Simulation summary

Crystal, Symmetry, Theory, Result
Ce3MnSe8Tl4, "R-3m, #166", r2SCAN+rVV10, field gradient Vzz (Mn) 0.40 ×10²¹ V/m²; field gradient's asymmetry (Mn) 0.00; quadrupole coupling size (Mn) 3.17 MHz; highest NQR line (Mn) 0.952 MHz
Zr2V3Rh, R-3m, r2SCAN, nearest neighbours (V–V) 2.59 Å; nearest neighbours (V–Rh) 2.60 Å; nearest neighbours (Zr–Rh) 3.04 Å
Ac2CIN3, "Cmmm, #65", r2SCAN, "electrons per atom (filled shells, Ac 6d) 1.4; band centre from the valence band top (filled shells, Ac 6d) -2.87 eV; electrons per atom (filled shells, Ac 5f) 0.4; band centre from the valence band top (filled shells, Ac 5f) -2.54 eV; electrons per atom (filled shells, C 2p) 1.9; band centre from the valence band top (filled shells, C 2p) -5.70 eV"
MnSi2Sm, "Cmcm, #63", r2SCAN, shear modulus 70.5 GPa; Young's modulus 167 GPa; Poisson ratio 0.19; density 6.05 g/cm³; hydrostatic bulk modulus 88.4 GPa; universal anisotropy index 0.22
Chevrel-phase MgMo3Se4, P-1, r2SCAN shifted to the HSE06 gap, refractive index at long wavelengths 3.40; electronic permittivity 11.6; refractive index at 589 nm 4.39; birefringence at long wavelengths 0.133; birefringence at 589 nm 0.641; onset of direct absorption at 1 per μm 2.05 eV
CeN4Zr2, "R-3m, #166", r2SCAN, "electrons per atom (filled shells, N 2p) 4.0; band centre from the valence band top (filled shells, N 2p) -2.42 eV"
Sc4SnC2Te, P-6m2, r2SCAN, permittivity at 633 nm (ε1) 1.3; permittivity at 633 nm (ε2) 15
Fe7Mn2, "P-3m1, #164", r2SCAN, states at the Fermi level 0.77 per eV per atom